Formula; Space group; Case; Functional; Result
Ta3Mo4Re2Fe; P4/mmm; (103) surface; r²SCAN; E_surf 3.3 J/m²
Pd6PH3; P4mm; -; r²SCAN; "G-modulus 46 GPa; elastic modulus 127 GPa"
ReB; P-6m2; (11-21) surface; r²SCAN; E_surf 3.5 J/m²
Nd2Zr3O9; P-1; -; r²SCAN, of the electrons alone, at long wavelengths; "refractive index anisotropy (Δn) 0.030; refractive index n 2.136"
Zn2TiGeN4; I-4; -; HSE06; net spin moment 0.0 μ_B/atom
Ca3YO4; I4/mmm; -; HSE06; formation energy -2.9 eV/atom
Li2PdAg2; R-3m; -; rev-vdW-DF2; energy relative to the most stable decomposition products 38 meV/atom
W4B4Se11S; P-3m1; -; MPB, on r²SCAN+rVV10 with the gap of HSE06; min. pitch of two adjacent waveguides operating at 1550 nm 1015 nm